First-principles data

Calculations on Ru in place of one Ti atom 0.2 Å below the TiN(100) surface with RPBE on rescaled rev-vdW-DF2 geometries (remark: the same calculation in rev-vdW-DF2 missed its lab check on pure metals) yield a substitution energy of Ru for Ti relative to bulk Ru and bulk Ti of 4.45 eV and an E_segr from a like site at 4.2 Å depth to this site (negative if exothermic) of -0.64 eV.

With RPBE on rescaled rev-vdW-DF2 geometries, we obtain for the Si-terminated hexagonal MoSi2(10-11) surface with one Si atom 0.6 Å below it replaced by Pd (remark: the same calculation in rev-vdW-DF2 missed its lab check on pure metals) a substitution energy of Pd for Si relative to bulk Pd and bulk Si of 0.23 eV and an E_segr from a like site at 4.5 Å depth to this site (negative if exothermic) of -1.16 eV.

Calculations on Hf_Al in RuAl(110) (Al/Ru-terminated, site depth 2.1 Å) with rev-vdW-DF2 (remark: this method missed its lab check on pure metals) yield a substitution energy of Hf for Al relative to bulk Hf and bulk Al of -0.50 eV and an E_segr from a like site at 4.2 Å depth to this site (negative if exothermic) of -0.08 eV.

With RPBE on rescaled rev-vdW-DF2 geometries, we obtain for Ta_Si in ScSi(010) (Sc-terminated, site depth 0.4 Å) (axis convention c < a < b) (remark: the same calculation in rev-vdW-DF2 missed its lab check on pure metals) a substitution energy of Ta for Si relative to bulk Ta and bulk Si of 3.53 eV.

With r2SCAN, we obtain for Mg-for-Pd substitution in amorphous Pd80Si20 (mean of the per-site values) (remark: not checked against measurements; a learned potential made the glass) an E_f of the substitutional defect relative to bulk Mg and bulk Pd of -0.75 eV.

With RPBE on rescaled rev-vdW-DF2 geometries, we obtain for substitutional S at a top-layer Si site of Ni/Si-terminated NiSi(010) (lattice constants ordered b < a < c) (remark: the same calculation in rev-vdW-DF2 missed its lab check on pure metals) a substitution energy of S for Si (S referenced to gas-phase H2S minus H2, Si to solid Si) of -0.35 eV and an E_segr from a like site at 5.0 Å depth to this site (negative if exothermic) of -1.79 eV.

With rev-vdW-DF2, we obtain for one rhodium atom incorporated on the silicon sublattice in the outermost plane of the silicon-terminated (011) face of PtSi (b < a < c setting, Rh relaxes off-site) (remark: this method missed its lab check on pure metals) a substitution energy of Rh for Si relative to bulk Rh and bulk Si of 1.42 eV and an E_segr from a like site at 5.1 Å depth to this site (negative if exothermic) of -0.22 eV.

Calculations on Pd(111) with one Pd atom 2.3 Å below the surface replaced by Nb with BEEF-vdW on rescaled rev-vdW-DF2 geometries (remark: the same calculation in rev-vdW-DF2 missed its lab check on pure metals) yield a substitution energy of Nb for Pd relative to bulk Nb and bulk Pd of -2.91 eV and an E_segr from a like site at 4.5 Å depth to this site (negative if exothermic) of -0.24 eV.

With PBEsol on r²SCAN geometries, we obtain for Ge-for-W substitution in amorphous W64B20N16 (mean of the per-site values) (remark: not checked against measurements; a learned potential made the glass) an E_f of the substitutional defect relative to bulk Ge and bulk W of 1.14 eV.

Calculations on Bi on Ta's site in amorphous Ni50Ta50 (mean over sites) with r2SCAN (remark: not checked against measurements; a learned potential made the glass; only 2 sites gave a value) yield an E_f of the substitutional defect relative to bulk Bi and bulk Ta of 1.56 eV.

Calculations on H_Ti in C49-TiSi2(021) (Si termination, site depth 4.5 Å) (axes a < c < b, H sits at the side of the vacancy, whose formation is included) with r²SCAN+rVV10 on rescaled rev-vdW-DF2 geometries (remark: the same calculation in rev-vdW-DF2 missed its lab check on pure metals; the real surface would probably be partly covered by its own adatoms) yield a substitution energy of H for Ti, H from gaseous ½ H2, Ti returned to solid Ti of 3.95 eV.

With rev-vdW-DF2, we obtain for Nb_Ti in Al3Ti(110) (Al-terminated, site depth 4.0 Å) (remark: this method missed its lab check on pure metals) a substitution energy of Nb for Ti relative to bulk Nb and bulk Ti of -0.06 eV.

Calculations on one Rh atom replacing one Al atom 5.3 Å under the Al-terminated (110) face of Al3Ta with RPBE on rescaled rev-vdW-DF2 geometries (remark: the same calculation in rev-vdW-DF2 missed its lab check on pure metals) yield a substitution energy of Rh for Al relative to bulk Rh and bulk Al of -0.25 eV.

With rev-vdW-DF2, we obtain for Ta(110) with one Ta atom 2.2 Å below the surface replaced by Pd (remark: this method missed its lab check on pure metals) a substitution energy of Pd for Ta relative to bulk Pd and bulk Ta of -0.27 eV and an E_segr from a like site at 4.6 Å depth to this site (negative if exothermic) of 0.55 eV.

Calculations on the Br_Ti defect 3.1 Å beneath the Si/Ti-terminated (210) surface of TiSi (b < c < a setting, Br moves off the lattice site on relaxation) with r²SCAN+rVV10 on rescaled rev-vdW-DF2 geometries (remark: the same calculation in rev-vdW-DF2 missed its lab check on pure metals) yield a substitution energy ΔE_sub (Br source: HBr gas minus 0.5 H2, Ti sink: solid Ti) of 5.13 eV and an E_segr from a like site at 5.1 Å depth to this site (negative if exothermic) of -1.16 eV.

With r²SCAN+rVV10 on rescaled rev-vdW-DF2 geometries, we obtain for Sc in place of one Co atom 2.1 Å below the Al/Co-terminated CoAl(110) surface (remark: the same calculation in rev-vdW-DF2 missed its lab check on pure metals; the slab may have a lower magnetic state; run without spin, though it may be magnetic) an incorporation energy of Sc in place of Co with respect to crystalline Sc and ferromagnetic crystalline Co of 1.06 eV and an E_segr from a like site at 4.1 Å depth to this site (negative if exothermic) of -1.37 eV.

With r²SCAN+rVV10 on rescaled rev-vdW-DF2 geometries, we obtain for Pt in place of one N atom 4.8 Å below the N-terminated ε-TaN(10-11) surface (remark: the same calculation in rev-vdW-DF2 missed its lab check on pure metals) an E_sub(Pt_N), references solid Pt and gaseous NH3 − 3/2 H2 of 7.14 eV.

Calculations on Ru(10-10) with one Ru atom 3.0 Å below the surface replaced by Rh with BEEF-vdW on rescaled rev-vdW-DF2 geometries (remark: the same calculation in rev-vdW-DF2 missed its lab check on pure metals) yield a substitution energy of Rh for Ru relative to bulk Rh and bulk Ru of 0.05 eV and an E_segr from a like site at 4.6 Å depth to this site (negative if exothermic) of 0.09 eV.

With PBEsol on r²SCAN geometries, we obtain for Zr on Ti's site in amorphous TiSi (mean over sites) (remark: not checked against measurements; a learned potential made the glass) an E_f of the substitutional defect relative to bulk Zr and bulk Ti of -0.11 eV.

With r²SCAN+rVV10 on rescaled rev-vdW-DF2 geometries, we obtain for one Ta atom replacing one Si atom 0.4 Å under the Si-terminated (021) face of ZrSi2 (cell axes ordered c < a < b, Ta displaced from the lattice site after relaxation) (remark: the same calculation in rev-vdW-DF2 missed its lab check on pure metals; metastable, as a structure with a displaced host atom lies lower) a substitution energy of Ta for Si relative to bulk Ta and bulk Si of 2.93 eV and an E_segr from a like site at 5.3 Å depth to this site (negative if exothermic) of 0.05 eV.

Calculations on Hf-for-Ni substitution in amorphous Ni50Zr50 (mean of the per-site values) with r2SCAN (remark: not checked against measurements; a learned potential made the glass; only 2 sites gave a value) yield an E_f of the substitutional defect relative to bulk Hf and bulk Ni of 1.88 eV.

Calculations on Re-for-Zr substitution in amorphous Zr41Si11N48 (mean of the per-site values) with RPBE on r²SCAN geometries (remark: not checked against measurements; a learned potential made the glass) yield an E_f of the substitutional defect relative to bulk Re and bulk Zr of 3.78 eV.

Calculations on a substitutional Nb atom in the top layer of Cu(100) with r²SCAN+rVV10 on rescaled rev-vdW-DF2 geometries (remark: the same calculation in rev-vdW-DF2 missed its lab check on pure metals) yield a substitution energy of Nb for Cu relative to bulk Nb and bulk Cu of 1.80 eV and an E_segr from a like site at 5.4 Å depth to this site (negative if exothermic) of 0.56 eV.

With RPBE on r²SCAN geometries, we obtain for Sn-for-W substitution in amorphous Ru46W28N26 (mean of the per-site values) (remark: not checked against measurements; a learned potential made the glass; only 2 sites gave a value) an E_f of the substitutional defect relative to bulk Sn and bulk W of 1.68 eV.